First-principles data

crystal; space group; method; electronic DOS in a window of about ±0.4 eV centered on the Fermi energy [states/eV per atom]
ordered Zr0.5Ti0.5Se2; C2/m; HSE06+D3(BJ); 0.054